silicon-rich hydrogenated amorphous silicon nitride (SiN:H) with 13% H (modelled as Si52N56H16), reaction Si-N + HBr → Si-Br + H-N of one molecule with one Si-N bond, at one 1.82 Å bond picked as typical, with the attacked Si bonded to 3 N and 1 Si, and the leaving N to 3 Si at angles of 104° and 113° to the bond; r2SCAN+rVV10 (remark: the glass is a bond-switching model; the molecule falls apart with no barrier; the attacked bond doesn't fully break); zero-point correction to the reaction energy (from the free gas and the empty glass): 0.17 eV
otherwise unpassivated Si(001)-(2×1), reaction NH2* → NH* + H* (decomposition of an adsorbed fragment; the group's H moves to a surface Si atom that is two bonds from its site, and its N atom bonds to a surface Si atom that is bonded to its site) at the two atoms of one dimer (Si-NH2 and Si-H), in-plane supercell area 2.36 nm²; r2SCAN+rVV10; zero-point correction to the reaction energy: -0.08 eV